Simulation summary

At the HSE06 ΔSCF on r2SCAN+rVV10 geometries level, a C atom (in a molecule with no bond to the surface; bonded to 2 H, N and C; one of 8 alike) of intact adsorbed Hf(NEt2)4 on low-cristobalite SiO2 (101) facet carrying trimethylsilyloxy groups at 2.4/nm² and OH at 2.4/nm² (coverage 0.61 × 10¹⁴ cm⁻²) (remark: its lab check passed, but had no case like this; one of several forms of this termination) shows a C 1s core-level binding energy (CLBE, from the surface's pre-adsorption vacuum level, aligned to one measured peak) of 290.04 eV.